DFT results

r²SCAN run on alpha-Al2O3 (R-3c), Si on Al's site, charge -1 finished: mean Bader charge per atom for 3 O atoms lying 1.7 Å from the defect center = -1.69 e, mean Bader charge per atom for 3 O atoms lying 2.6 Å from the defect center = -1.64 e, mean Bader charge per atom for 3 Al atoms lying 2.9 Å from the defect center = 2.51 e, mean Bader charge per atom for 2 Al atoms lying 3.0 Å from the defect center = 2.49 e, mean Bader charge per atom for 3 O atoms lying 3.1 Å from the defect center = -1.68 e, net atomic charge from Bader analysis for one Al atom 3.1 Å from the center of the defect = 2.52 e
CCSD(T)//ωB97X-D3(BJ) run on the gas-phase dissociative electron attachment e⁻ + MoOFCl → MoOF + Cl⁻ (remark: not checked against measurements; some of this molecule's thresholds have a large triples correction) finished: thermochemical threshold at 0 K = 0.76 eV
a mean-field microkinetic model on optB88-vdW//rev-vdW-DF2 (worse than guessing on published processes) run on thermal ALD of WSi2 on Si-terminated tetragonal WSi2(112) from W(CH3)6, then SiCl4, then H2, doses: 10 Pa for 2 s then 100 Pa for 10 s then 100 Pa for 10 s, with 5 s purges (remark: this model missed its lab check; growth from the precursor alone may be false; the model has no sink for the precursor's carbon, so any that stays limits growth; saturation is unsure, as dense layers rebuild the surface; self-limited growth, off the film's composition, with solid C favoured; the precursor alone deposits more if its residues can form a compound) finished: net growth per cycle (GPC) of Si at 400 °C = 0.013 atoms/nm², net growth per cycle (GPC) of W at 400 °C = 0.98 atoms/nm²
PBEsol on HSE06 geometries run on MgO (Fm-3m, No. 225), boron atom occupying a magnesium lattice site (BMg), defect charge 0, electron spin 1/2, point symmetry close to C_3v finished: total spin population on the B atoms = 0.55 electrons, total spin population on the Mg atoms = 0.13 electrons, total spin population on the O atoms = 0.32 electrons
GGA-PBEsol run on AuCaIn2 (Cmcm, No. 63), geometry optimized at the r²SCAN level, axis convention a < c < b finished: specific Sharvin conductance, (111) plane = 0.406 ×10¹⁵ S/m²
ωB97X-D3(BJ) run on gaseous Si(OMe)2(OtBu)⁺, singlet, cation of: (tert-butoxo)dimethoxosilicon finished: zero point energy (ZPE) = 5.845 eV
rev-vdW-DF2 run on interstitial P in the subsurface of Si-terminated CoSi2(111), 2.0 P/nm², most stable site at a depth of 2.58–5.16 Å (remark: metastable, as a structure with a displaced host atom lies over 1 eV lower) finished: height of P relative to the top atomic plane of the clean surface = -5.03 Å, nearest P–Si separation = 2.18 Å, nearest P–Co separation = 2.27 Å, AIM atomic charge q_P = -0.85 e
r²SCAN-D4/SMD//B3LYP-D4 with no outer waters and a literature proton hydration energy run on the aqueous equilibrium [VO(H2O)5]²⁺ ⇌ [VO(OH)(H2O)4]⁺ + H⁺ (remark: the same calculation in ωB97M-V/SMD missed its lab check; the method's mean absolute error on like measurements is 4.0 log units) finished: pK_a at 25 °C = -1.1
r²SCAN+rVV10 run on Ir(111) with 1.0 F per nm² on its terrace, etch step *Ir + *F → IrF(g) (the Ir is an adatom, and takes F from the terrace), 1.02 nm² cell (remark: another form of the site takes a further ligand with no barrier; the open-shell product is less sure) finished: zero-point correction to the reaction energy to the separated products = -0.02 eV
ωB97X-D3(BJ) run on gaseous SiH3(Me-amd)⁺, doublet, rearranged, cation of: (N,N'-dimethylacetamidinato)silane finished: net Hirshfeld charge on the Si atom = 0.38 e, Hirshfeld spin population on the Si atom = 0.77
LAK on r²SCAN geometries run on amorphous InGaZnO4 (cooled at 3 K/ps), O atom (bonded to 2 In and 1 Ga; 3.13 Å from the defect) at an O vacancy (charge +2; the missing O was bonded to 1 In, 1 Ga and 1 Zn; nearest metals Zn at 2.2 Å, Ga at 2.5 Å, In at 2.7 Å, Ga at 3.2 Å and In at 3.4 Å) (remark: such values missed their lab check; a learned potential made the glass) finished: ¹⁷O quadrupole coupling constant (C_Q) = 4.74 MHz
HSE06 on r²SCAN geometries run on amorphous 10:1:1 indium-gallium-zinc oxide, In atom (bonded to 6 O; to 7 O without the defect; 2.31 Å from the defect) at an O vacancy (charge +2; the missing O was bonded to 3 In and 1 Zn; nearest metals Zn at 2.1 Å, In at 2.2 Å, In at 2.3 Å, In at 2.3 Å and Ga at 3.4 Å) (remark: such values missed their lab check, which had only other elements; a learned potential made the glass) finished: ¹¹⁵In NQCC (C_Q) = 118 MHz
LAK with a full core hole on r²SCAN geometries run on amorphous 2:2:1 indium-gallium-zinc oxide, O atom (neighbours Ga at 1.85 Å (which has 4 O), Ga at 1.87 Å (5 O), Ga at 2.07 Å (5 O)), quenched sample no. 3, free of defects, convolved with a 1 eV broadening function, energies calibrated on the observed peak of ZnO (remark: such values missed their lab check; a learned potential made the glass) finished: leading-edge position of the O K-edge XAS at σ_abs = 0.25 Mb = 532.52 eV, absorption-weighted mean photon energy ⟨E⟩ at the O K edge from 528 to 548 eV = 538.56 eV, X-ray absorption peak energy E_p (O K edge, 1st of 4 peaks) = 534.8 eV, O K-edge XAS peak position (peak 2 of 4) = 538.3 eV, O K-edge XAS peak energy E_peak (3rd of 4) = 540.4 eV, location of the 4th of 4 maxima in the O K-edge absorption cross-section = 545.7 eV
harmonic transition-state theory on RPBE//rev-vdW-DF2 run on reaction Rh(cod)(Cp)* → Rh(cyclo[CCHCHCHCH])(cod)* + H* on Rh(111) precovered with 10.2 H per nm², 1.57 nm² cell, cod: 1,5-cyclooctadiene (remark: the barrier may be too high, as the path starts above the reactants' lowest state; may be too fast, as any rise to the separated fragments isn't counted; the reactant is unbound in this method, so this means little) finished: base-10 logarithm of the forward reaction rate constant in s⁻¹ at 200 °C = 8.9, base-10 logarithm of the forward reaction rate constant in s⁻¹ at 300 °C = 9.6, base-10 logarithm of the forward reaction rate constant in s⁻¹ at 400 °C = 10.2
r²SCAN+rVV10 with HSE06 band edges run on As2Se3 (C2/m), P on As's site, on the 4i site with 3 Se neighbours at a mean 2.47 Å (remark: a charge may not be stable; this method missed its lab check) finished: (−2/0) defect level above the top of the valence band = 0.90 eV, (−2/0) defect level below the bottom of the conduction band = 0.16 eV
r²SCAN on r²SCAN+rVV10 geometries run on bare TiN(100), intact adsorbed GaEt3, coverage 0.86 per nm² finished: work function (WF) of the surface with the adsorbed species = 2.88 eV